DFT-r2SCAN predicts that monoclinic Sc6BiP2Se3 [C2/m, No. 12] has a reflectance at 450 nm of 33 %, a reflectance at 550 nm of 32 %, a reflectance at 633 nm of 31 % and a reflectance at 650 nm of 31 %.
DFT-r2SCAN predicts that orthorhombic YScPdGa intermetallic [Amm2, No. 38] has a reflectance at 450 nm of 47 %, a reflectance at 550 nm of 55 %, a reflectance at 633 nm of 54 % and a reflectance at 650 nm of 54 %.
DFT-r2SCAN gives tetragonal Pd7AuSb2 (palladium gold antimonide) [I4/mmm, No. 139] a reflectance at 450 nm of 51 %, a reflectance at 550 nm of 57 %, a reflectance at 633 nm of 60 % and a reflectance at 650 nm of 60 %.
DFT-r2SCAN gives LaScAgZn [F-43m] a reflectance at 450 nm of 43 %, a reflectance at 550 nm of 38 %, a reflectance at 633 nm of 51 % and a reflectance at 650 nm of 55 %.
DFT-r2SCAN predicts that rhombohedral BaAgAuIn intermetallic [R3m, No. 160] has a reflectance at 450 nm of 36 %, a reflectance at 550 nm of 56 %, a reflectance at 633 nm of 63 % and a reflectance at 650 nm of 64 %.
DFT-r2SCAN gives RuPtZnAl [F-43m] a reflectance at 450 nm of 47 %, a reflectance at 550 nm of 49 %, a reflectance at 633 nm of 49 % and a reflectance at 650 nm of 49 %.
DFT-r2SCAN gives tetragonal TaCu5Au4 intermetallic [P4/mmm, No. 123] a reflectance at 450 nm of 53 %, a reflectance at 550 nm of 61 %, a reflectance at 633 nm of 60 % and a reflectance at 650 nm of 61 %.
DFT-r2SCAN predicts that rhombohedral Ca3LaTl4 intermetallic [R-3m, No. 166] has a reflectance at 450 nm of 59 %, a reflectance at 550 nm of 59 %, a reflectance at 633 nm of 64 % and a reflectance at 650 nm of 65 %.
DFT-r2SCAN gives cubic Sr4Mg6F19 (strontium magnesium fluoride) [I23, No. 197] a reflectance at 450 nm of 1 %, a reflectance at 550 nm of 0.0 %, a reflectance at 633 nm of 1 % and a reflectance at 650 nm of 2 %.
DFT-r2SCAN gives orthorhombic Ca2Rh5B4 (calcium rhodium boride) [Fmmm, No. 69] a reflectance at 450 nm of 44 %, a reflectance at 550 nm of 48 %, a reflectance at 633 nm of 54 % and a reflectance at 650 nm of 55 %.
DFT-r2SCAN gives monoclinic GaAlSn intermetallic [P21/m, No. 11] a reflectance at 450 nm of 87 %, a reflectance at 550 nm of 87 %, a reflectance at 633 nm of 86 % and a reflectance at 650 nm of 86 %.
r²SCAN+rVV10 predicts that tetragonal Nb2S (niobium sulfide) [P4/nmm, No. 129] has a reflectance at 450 nm of 51 %, a reflectance at 550 nm of 53 %, a reflectance at 633 nm of 55 % and a reflectance at 650 nm of 56 %.
DFT-r2SCAN gives orthorhombic HfZrCuGe4 (hafnium zirconium copper germanide) [Cmcm, No. 63] a reflectance at 450 nm of 51 %, a reflectance at 550 nm of 56 %, a reflectance at 633 nm of 57 % and a reflectance at 650 nm of 57 %.
DFT-r2SCAN gives orthorhombic Sr3Pd3Zn8 intermetallic [Immm, No. 71] a reflectance at 450 nm of 57 %, a reflectance at 550 nm of 64 %, a reflectance at 633 nm of 65 % and a reflectance at 650 nm of 66 %.
DFT-r2SCAN gives tetragonal Ba2IrGa7 intermetallic [P-4m2, No. 115] a reflectance at 450 nm of 51 %, a reflectance at 550 nm of 60 %, a reflectance at 633 nm of 62 % and a reflectance at 650 nm of 63 %.
DFT-r2SCAN gives cubic V6AuSn intermetallic [Pm-3, No. 200] a reflectance at 450 nm of 56 %, a reflectance at 550 nm of 58 %, a reflectance at 633 nm of 56 % and a reflectance at 650 nm of 56 %.